Simulation summary

bilayer with PtTe₂ on top of HfSSe / HSE06 with r2SCAN's spin-orbit shift (remark: unreliable, as it has next to no gap) / calculated bandgap of HfSSe: 1.411 eV / calculated bandgap of PtTe₂: 0.646 eV
trigonal Sb₂Te (0001) contact on cubic Rb₂TeCl₆ (111) / r2SCAN+rVV10 with HSE06 band edges (remark: this method failed a lab check: a barrier's change between two metals on one substrate) / electron injection barrier: 0.41 eV / hole injection barrier: 2.66 eV
CaZrO3/PbTiO3 on CaZrO3(001) / a dielectric-dependent hybrid + spin-orbit coupling (remark: this method failed a lab check: barrier for electrons) / conduction band offset ΔEc (positive if lower in CaZrO₃): -2.281 eV
orthorhombic Ca₂Sn (001)/cubic MgS (100) heterojunction / r2SCAN+rVV10 with HSE06 band edges / valence band offset ΔEv (positive if lower in MgS): 2.99 eV / conduction band offset ΔEc (positive if lower in MgS): -0.46 eV
zircon-type ZrSiO₄ (100)/zircon-type HfSiO₄ (100) heterojunction / r2SCAN+rVV10 with HSE06 band edges / valence band offset ΔEv (positive if lower in HfSiO₄): -0.13 eV / conduction band offset ΔEc (positive if lower in HfSiO₄): -0.93 eV
α-Ga₂O₃ (0001)–Y₅Si₃ interface / r2SCAN meta-GGA / areal energy density of the interface: -4.58 J m⁻²
α-Ga₂O₃ (0001)–TaC interface / r2SCAN with HSE06 band edges (remark: this method failed its lab check) / electron injection barrier: 0.08 eV / hole injection barrier: 4.54 eV
I41/amd MoB(001) on Pm-3m ThTe(110) / r2SCAN+rVV10 / W_sep: 2.54 J m⁻² / shortest distance across the interface: 2.77 Å / work function difference (MoB minus ThTe): 2.04 eV
Sn (100)/Ti-ended tetragonal perovskite-type PbTiO₃ (100) stack / r2SCAN+rVV10 / equilibrium interface separation deq: 2.57 Å
TiAl (101)/monoclinic tungsten trioxide-type WO₃ (010) stack / r2SCAN+rVV10 (remark: this method failed its lab check) / W_sep: 2.60 J m⁻² / work of adhesion (capped at twice the metal surface energy): 2.60 J m⁻² / Young contact angle θY: 74 °
P31c Ge3N4(10-10) on F-43m InAs(110) / r2SCAN+rVV10 / W_sep: 1.25 J m⁻² / shortest distance across the interface: 1.87 Å / interface dipole barrier: 0.13 eV
trigonal Ti₃O (101̄1) grown on cubic RuAl (110) / r2SCAN+rVV10 / W_sep: 4.35 J m⁻² / shortest distance across the interface: 2.13 Å / work function difference (Ti₃O minus RuAl): -1.33 eV
AlGaN₂ (0001)–HfW₂ interface / r2SCAN meta-GGA / areal energy density of the interface: -0.45 J m⁻²
Be (0001)/rock salt-type LiCl (001) stack / r2SCAN+rVV10 (remark: this method failed a lab check: a work of adhesion's change between two substrates) / W_sep: 0.24 J m⁻² / work of adhesion (capped at twice the metal surface energy): 0.24 J m⁻² / Young contact angle θY: 152 °
Cr (110)/fluorite-type CaF₂ (111) stack / r2SCAN+rVV10 / equilibrium interface separation deq: 1.83 Å
Os (0001)/orthorhombic perovskite-type LaScO₃ (100) stack / r2SCAN+rVV10 (remark: this method failed a lab check: a work of adhesion's change between two substrates) / W_sep: 1.69 J m⁻² / work of adhesion (capped at twice the metal surface energy): 1.69 J m⁻² / Young contact angle θY: 122 °
BaTiO₃/Sr₀.₅Ca₀.₅Sn₀.₂₅Ti₀.₇₅O₃ heterojunction on a (001) BaTiO₃ substrate / a dielectric-dependent hybrid + spin-orbit coupling (remark: this method failed a lab check: barrier for electrons) / conduction band offset ΔEc (positive if lower in BaTiO₃): 0.371 eV
Immm Nb3B4(011) on P63/mmc Sr(0001) / r2SCAN+rVV10 / W_sep: 2.56 J m⁻² / shortest distance across the interface: 2.64 Å / work function difference (Nb₃B₄ minus Sr): 2.70 eV
cubic BAs (110)/monoclinic As₂Se₃ (010) heterojunction / r2SCAN+rVV10 with HSE06 band edges / valence band offset ΔEv (positive if lower in As₂Se₃): 0.59 eV / conduction band offset ΔEc (positive if lower in As₂Se₃): 0.38 eV
cubic LaS (100) grown on tetragonal TeO₂ (101) / r2SCAN+rVV10 / shortest distance across the interface: 2.24 Å / interface dipole barrier: -2.10 eV
HfPb on ZrO₂ / r2SCAN meta-GGA (remark: a learned potential made the glass) / work function Φ of the detached electrode: 3.746 eV / W_sep (unrelaxed): 1.843 J m⁻²
M'-GdTaO₄ (001) grown on rhombohedral MoS₂ (0001) / r2SCAN+rVV10 / W_sep: 0.34 J m⁻² / shortest distance across the interface: 2.89 Å / interface dipole barrier: 0.17 eV
Pnma TiSi(001) on F-43m CdSe(110) / r2SCAN+rVV10 / shortest distance across the interface: 2.45 Å / interface dipole barrier: -0.63 eV
Sb_Si substitutional impurity at the TiSi(101)∥Si(001) interface, 1.69×10¹⁴ atoms/cm² / r2SCAN meta-GGA (remark: a nearly equal site gives another shift; an idealized interface; this method failed its lab check) / relative energy (Si site in bulk-like TiSi vs. main interface site): 1.34 eV
AlGaAs₂ (110)–Os interface / r2SCAN with HSE06 band edges (remark: this method failed a lab check: a barrier's change between two contacts on one III–V crystal; this method failed a lab check: a barrier's change between two nitrides or other such compounds on Si or Ge) / electron injection barrier: 0.67 eV / hole injection barrier: 1.07 eV
α-Mg₃Sb₂ (0001)/orthorhombic Bi₂TeO₆ (010) heterojunction / r2SCAN+rVV10 with HSE06 band edges / valence band offset ΔEv (positive if lower in Bi₂TeO₆): 2.27 eV / conduction band offset ΔEc (positive if lower in Bi₂TeO₆): -0.18 eV
Mo (110)/fluorite-type SrF₂ (111) stack / r2SCAN+rVV10 with HSE06 band edges / electron injection barrier: 2.70 eV
AlAs0.75P0.25/GaAs0.4375P0.5625 on AlAs0.8125P0.1875(001) / HSE06 + spin-orbit coupling / conduction band offset ΔEc (positive if lower in AlAs₀.₇₅P₀.₂₅): 0.292 eV / valence band offset ΔEv (positive if lower in GaAs₀.₄₃₇₅P₀.₅₆₂₅): -0.496 eV / calculated bandgap of AlAs₀.₇₅P₀.₂₅: 1.978 eV / calculated bandgap of GaAs₀.₄₃₇₅P₀.₅₆₂₅: 1.775 eV
hexagonal GaN (112̄0) grown on α-SeO₂ (100) / r2SCAN+rVV10 / W_sep: 0.69 J m⁻² / shortest distance across the interface: 1.83 Å / interface dipole barrier: -0.12 eV
Pnma SrCaSi(001) on P4/nmm PbClF(001) / r2SCAN+rVV10 with HSE06 band edges / valence band offset ΔEv (positive if lower in PbClF): 3.39 eV
Si (110)–CaAu₅ interface / r2SCAN with HSE06 band edges (remark: this method failed its lab check) / electron injection barrier: 0.67 eV / hole injection barrier: 0.45 eV
interfacial Ni_Ti in the C49-TiSi₂(021)/Si(110) contact, 0.6×10¹⁴ atoms/cm² / r2SCAN meta-GGA (remark: another sort of site lies lower; a nearly equal site gives another shift; an idealized interface; this method failed its lab check) / n-SBH shift relative to the undoped interface: 0.10 eV